Computed values

We ran harmonic transition-state theory on r2SCAN+rVV10//rev-vdW-DF2 on the reaction CH2CNHC* → CH2CNC* + H* on Ru(0001) (remark: the same calculation in rev-vdW-DF2 missed its lab check on barriers) and found that its log10 of the forward rate constant in s⁻¹ at 200 °C is 1.2, its log10 of the forward rate constant in s⁻¹ at 300 °C is 3.3, its log10 of the forward rate constant in s⁻¹ at 400 °C is 4.8 and its log10 of the site-normalized backward rate constant in s⁻¹ at unit coverages, 300 °C is 1.8. When SiH₃(ads) → SiH₂(ads) + H(ads) on the Mo(110) surface is calculated with harmonic transition-state theory on rev-vdW-DF2 (remark: this method missed its lab check on barriers), the log10 of the forward rate constant in s⁻¹ at 200 °C is 12.1, the log10 of the forward rate constant in s⁻¹ at 300 °C is 12.2, the log10 of the forward rate constant in s⁻¹ at 400 °C is 12.3 and the log10 of the site-normalized backward rate constant in s⁻¹ at unit coverages, 300 °C is 8.4.